Computed values

Within DFT-r2SCAN, the (11-20) surface of Mn2SnF6 [P-31m] (8.3 Å film) is found to have a surface energy of 0.3 J/m^2.

The (100) surface of Na2Fe2OSe2 [I4/mmm] (8.0 Å film) was studied in DFT-PBEsol, where its near-Fermi-level density of states (DOS, window half-width ≈ 0.2 eV) equals 0.456 states/eV per atom, its spin polarization near the Fermi level equals -57.24 % and its maximum local spin moment equals 3.241 μ_B.

Within DFT-r2SCAN, FeCo4Pd3B8 [P1] (remark: doubtful: it includes the strain energy of another functional's geometry) is found to have a ΔHf of -0.1 eV per atom.

The point defect B_C in Hf2Ru6C [Fm-3m] (1 in 4) was studied in DFT-r2SCAN, where its near-Fermi-level density of states (DOS, window half-width ≈ 0.4 eV) equals 0.945 states/eV per atom.